Formula & Space group & System & Functional & Remark & Result \\
\hline
4H-carborundum & P6$_3$mc, hexagonal & defect pair of interstitial oxygen and interstitial oxygen (O$_{i}$–O$_{i}$), 4H polytype, charge +1, spin 1/2, about Cs symmetry, nucleus: C with 4 Si at 1.87 to 1.90 Å, 2.93 Å from the atom with the most spin, mean of 2 alike & DD-PBE0 on HSE06 geometries & this charge is never the stable one & carbon-13 contact hyperfine coupling 13.1 MHz; dipolar part of the ¹³C hyperfine interaction, (A∥ − A$_{iso}$)/2 2.72 MHz; Voronoi atomic spin population ρ 0.023 electrons \\
C (carbon) & Fd$\bar{3}$m, cubic & substitutional chlorine dopant (Cl$_{C}$), charge -1, spin 1, about C2v symmetry, nucleus: C with 4 C at 1.53 to 1.55 Å, 2.33 Å from the atom with the most spin, mean of 2 alike & HSE & - & carbon-13 contact hyperfine coupling 9.39 MHz; dipolar part of the ¹³C hyperfine interaction, (A∥ − A$_{iso}$)/2 0.82 MHz; Voronoi atomic spin population ρ 0.017 electrons; local s-channel spin population (PAW-sphere projection) 0.003 electrons; local p-channel spin population (PAW-sphere projection) 0.006 electrons \\